| Compound | Symmetry | System | Method | Remark | Result |
|---|---|---|---|---|---|
| FeNi$_{3}$Ag | #63 | - | EAM (force field) | - | lowest zone-center optical phonon frequency (negative if imaginary) 83.47 1/cm |
| InAlAs$_{2}$ | #156 | -3% (11$\bar{2}$0) biaxial strain | DFT (r2SCAN) | without LO-TO splitting | highest-frequency Γ mode without LO–TO splitting 371 1/cm |
| CBrN | R3m | on the lattice of CIN | HSE06+BSE | - | binding energy of the first direct exciton 3.387 eV; energy of the lowest optically active exciton 3.532 eV; index of refraction n at a wavelength of 589 nm accounting for electron-hole attraction 1.699 |
| Ti$_{2}$CoCu | #123 | - | DFT (r2SCAN) | doubtful | theoretical density 6.520 g/cm³; mean NN distance 2.613 angstrom; a-axis lattice constant 3.036 angstrom; lattice constant c 6.030 angstrom; mean Cu-site bond distance (CN = 12) 2.771 angstrom |
| CoIn$_{6}$ | #123 | -1% axial strain in the [100] direction | hybrid DFT (HSE06) | - | computed electronic band gap 0.00 eV |
| HfTeHI | #160 | - | DD-PBE0 | - | computed direct gap E$_{g}$,dir 2.578 eV |
| Sn$_{3}$Ga | #221 | - | AM05 | - | average DOS within approximately ±0.2 eV of the Fermi level 0.533 states/eV per atom |
| Ta$_{7}$Ni | #229 | +2.25% (110) biaxial strain | DFT (PBEsol) | - | average DOS within approximately ±0.2 eV of the Fermi level 1.010 states/eV per atom; E$_{strain}$ 13.10 meV/atom; direction-averaged in-plane stress σ$_{ip}$ (positive for tension) 5.366 GPa |
| FeAl$_{5}$ | #189 | - | DFT (PBEsol) | - | theoretical density 3.749 g/cm³; mean NN distance 2.633 angstrom; a-axis lattice constant 4.704 angstrom; lattice constant c 4.410 angstrom; mean Fe-site bond distance (CN = 12) 2.687 angstrom |
| Y2S2Se | Immm | on the lattice of Bi2S2Se | DFT (PBEsol) | - | mean NN distance 2.753 angstrom; mean Y-site bond distance (CN = 6) 2.818 angstrom |
| α-BeCl$_{2}$ | #72 | - | LDA+SOC | - | computed electronic band gap 6.12 eV |
| Rh$_{5}$Cu$_{2}$ | #71 | - | DFT (r2SCAN) | - | theoretical density 11.54 g/cm³; mean NN distance 2.628 angstrom; a-axis lattice constant 2.685 angstrom; b-axis length 3.725 angstrom; lattice constant c 18.47 angstrom; mean Rh-site bond distance (CN = 12) 2.653 angstrom |
| Ca$_{2}$ZnO$_{3}$ | #164 | - | hybrid DFT (HSE06) | - | computed direct gap E$_{g}$,dir 4.831 eV |
| MgCu2HfSe4 | I-4 | - | PET-OMAD-S (machine-learned potential) | - | Hill shear modulus 13.78 GPa; Young's modulus (Voigt–Reuss–Hill average) 38.51 GPa; C$_{11}$ 74.75 GPa; C$_{12}$ 54.59 GPa; C$_{13}$ 56.56 GPa; C$_{33}$ 75.84 GPa |
| GaB2P2Sb | P3m1 | - | WC | - | harmonic mean of the directional hole effective masses 0.234 m₀ |
| W2GaC | P63/mmc | - | DFT (PBEsol) | - | V/N 13.1 Å3/atom |
| Al$_{7}$PAs$_{4}$Sb$_{2}$ | #160 | - | BEEF-vdW | - | lowest zone-center optical phonon frequency (negative if imaginary) 36.24 1/cm |
| As2Sb2Se3Te3 | Imm2 | - | OFR2 | doubtful: it includes the strain energy of another functional's geometry | enthalpy of formation 0.06 eV atom⁻¹ |
| Mn$_{2}$Ru$_{2}$PdPt$_{5}$Ni$_{6}$ | #42 | - | BEEF-vdW | doubtful: it includes the strain energy of another functional's geometry | enthalpy of formation -0.09 eV atom⁻¹ |
| C9H6FeO8 | P-1 | at 1.5 GPa | PET-MAD-S 1.6+D3(BJ) (machine-learned potential) | - | lowest zone-center optical phonon frequency (negative if imaginary) 40.24 1/cm |
| CdMn$_{3}$Se$_{2}$Te$_{2}$ | #160 | under 0.5 GPa | HISS | not the ground state | largest on-site spin moment 4.648 μ_B |
| Co$_{3}$Pd$_{2}$ | #164 | - | DFT (PBEsol) | - | V/N 12.2 Å3/atom |
| AuAg | #129 | - | PBEsol+SOC | - | average DOS within approximately ±0.2 eV of the Fermi level 0.286 states/eV per atom |
| K$_{2}$CuCoH$_{6}$ | #164 | - | DFT (r2SCAN) | - | C$_{33}$ 169.3 GPa; C$_{44}$ 7.01 GPa; Voigt-Reuss-Hill Poisson ratio ν$_{VRH}$ 0.265; polycrystalline longitudinal elastic wave velocity v$_{l}$ 4.430 km s⁻¹; transverse acoustic velocity v$_{T}$ in polycrystalline form 2.505 km s⁻¹; Debye characteristic temperature from elastic data 357.0 K |